formula & system & theory & remark & result \\
\hline
gas-phase reaction B(SiCl3)Cl2 → BCl2 + SiCl3 & - & a collision-limit estimate on ωB97M(2)//PBE0-D3(BJ) & not checked against measurements & log₁₀ of the upper-bound high-pressure-limit rate coefficient in s⁻¹ at 200 °C -21.5; log₁₀ of the upper-bound high-pressure-limit rate coefficient in s⁻¹ at 300 °C -14.4; log₁₀ of the upper-bound high-pressure-limit rate coefficient in s⁻¹ at 400 °C -9.4 \\
the gas-phase reaction Zr(SiH3)4 → Zr(SiH3)3 + SiH3 & - & a collision-limit estimate on CCSD(T)//PBE0-D3(BJ) & not checked against measurements & log₁₀ of the upper-bound high-pressure-limit rate coefficient in s⁻¹ at 300 °C -2.8; log₁₀ of the upper-bound high-pressure-limit rate coefficient in s⁻¹ at 400 °C 0.3 \\
gas-phase reaction Mo(CO)5(PF3) → Mo(CO)5 + PF3 & - & a collision-limit estimate on ωB97M-V//PBE0-D3(BJ) & not checked against measurements & log₁₀ of the upper-bound high-pressure-limit rate coefficient in s⁻¹ at 200 °C 1.6; log₁₀ of the upper-bound high-pressure-limit rate coefficient in s⁻¹ at 300 °C 4.6; log₁₀ of the upper-bound high-pressure-limit rate coefficient in s⁻¹ at 400 °C 6.7 \\
gas-phase reaction Cr(CO)5(PF3) → Cr(CO)5 + PF3 & - & a collision-limit estimate on CCSD(T)//PBE0-D3(BJ) & not checked against measurements & log₁₀ of the upper-bound high-pressure-limit rate coefficient in s⁻¹ at 200 °C -0.6; log₁₀ of the upper-bound high-pressure-limit rate coefficient in s⁻¹ at 300 °C 2.8; log₁₀ of the upper-bound high-pressure-limit rate coefficient in s⁻¹ at 400 °C 5.2 \\
gas-phase reaction Hf(OMe)3(OtBu) → Hf(OMe)3 + OtBu & - & a collision-limit estimate on PBE0-D3(BJ) & not checked against measurements & log₁₀ of the upper-bound high-pressure-limit rate coefficient in s⁻¹ at 200 °C -32.3; log₁₀ of the upper-bound high-pressure-limit rate coefficient in s⁻¹ at 300 °C -23.0; log₁₀ of the upper-bound high-pressure-limit rate coefficient in s⁻¹ at 400 °C -16.5 \\
the gas-phase reaction IrCp(CO)(SMe2) → IrCp(SMe2) + CO & - & a collision-limit estimate on PBE0-D3(BJ) & not checked against measurements; a ground state's spin is unsure & log₁₀ of the upper-bound high-pressure-limit rate coefficient in s⁻¹ at 300 °C -8.7 \\
the gas-phase reaction InCl2(O2CH) → InCl2 + O2CH & - & a collision-limit estimate on CCSD(T)//PBE0-D3(BJ) & not checked against measurements; a large T1 diagnostic; the program warned about an electronic state & log₁₀ of the upper-bound high-pressure-limit rate coefficient in s⁻¹ at 200 °C -25.0; log₁₀ of the upper-bound high-pressure-limit rate coefficient in s⁻¹ at 300 °C -17.2; log₁₀ of the upper-bound high-pressure-limit rate coefficient in s⁻¹ at 400 °C -11.7 \\
the gas-phase reaction NiCl2(NCMe) → NiCl2 + MeCN & NCMe: acetonitrile & a collision-limit estimate on PBE0-D3(BJ) & not checked against measurements & log₁₀ of the upper-bound high-pressure-limit rate coefficient in s⁻¹ at 200 °C 6.0; log₁₀ of the upper-bound high-pressure-limit rate coefficient in s⁻¹ at 300 °C 7.7; log₁₀ of the upper-bound high-pressure-limit rate coefficient in s⁻¹ at 400 °C 8.9 \\
gas-phase reaction Mn(SiH3)(CO)5 → Mn(SiH3)(CO)4 + CO & - & a collision-limit estimate on ωB97M-V//PBE0-D3(BJ) & not checked against measurements & log₁₀ of the upper-bound high-pressure-limit rate coefficient in s⁻¹ at 200 °C -0.4; log₁₀ of the upper-bound high-pressure-limit rate coefficient in s⁻¹ at 300 °C 2.9; log₁₀ of the upper-bound high-pressure-limit rate coefficient in s⁻¹ at 400 °C 5.2 \\
gas-phase reaction WOCl4(NH3) → WOCl4 + NH3 & - & a collision-limit estimate on ωB97M-V//PBE0-D3(BJ) & not checked against measurements & log₁₀ of the upper-bound high-pressure-limit rate coefficient in s⁻¹ at 200 °C 6.8; log₁₀ of the upper-bound high-pressure-limit rate coefficient in s⁻¹ at 300 °C 8.6; log₁₀ of the upper-bound high-pressure-limit rate coefficient in s⁻¹ at 400 °C 9.8 \\
the gas-phase reaction RhCl(PF3)2 → RhCl(PF3) + PF3 & - & a collision-limit estimate on ωB97M-V//PBE0-D3(BJ) & not checked against measurements; unsure, as CCSD(T) disagrees; spin-orbit coupling is treated only roughly; a ground state's spin is unsure & log₁₀ of the upper-bound high-pressure-limit rate coefficient in s⁻¹ at 200 °C -0.7; log₁₀ of the upper-bound high-pressure-limit rate coefficient in s⁻¹ at 300 °C 2.9 \\